First-principles data

Q: What does one-shot HSE06 on r²SCAN+rVV10 orbitals and geometries give for a vacuum-separated HfO2 (101) slab containing 8 cation planes and constructed from the non-centrosymmetric orthorhombic structure (space group Pca2_1) (polar axis along c, 1 O per surface replaced by 2 Cl each, per 36 Å² cell) (remark: not checked against measurements; includes the effect of the field from its faces' net charge; it may have no barrier to the lower form; only metastable)?
A: The slab excess energy over the bulk crystal and isolated HCl and H2O at 0 K, divided by the combined area of both faces is 0.766 J m⁻² and the total energy referenced to the monoclinic (P21/c) bulk crystal and isolated HCl and H2O at T = 0 K is 289.5 meV per cation.